Calculated properties

[r2SCAN+rVV10] tetragonal Ra3SrTi4O12(310) surface (space group I4mm) (remark: the crystal distorts in a learned potential): E_vac − E_VBM (semilocal DFT) = 5.59 eV, CBM depth below vacuum (semi-local functional) = 3.34 eV
[r2SCAN+rVV10] orthorhombic Ga(SH)S(010) surface (space group Pca21), atoms: as cut: E_vac − E_VBM (semilocal DFT) = 5.89 eV, CBM depth below vacuum (semi-local functional) = 3.07 eV
[r2SCAN+rVV10] orthorhombic zinc silicon nitride(010) surface, atoms: as cut: E_vac − E_VBM (semilocal DFT) = 6.36 eV, CBM depth below vacuum (semi-local functional) = 2.47 eV
[r2SCAN+rVV10] Pr3Si6N11 (space group P4bm), (100) surface (remark: 4f levels left out): E_vac − E_VBM (semilocal DFT) = 4.84 eV, CBM depth below vacuum (semi-local functional) = 1.52 eV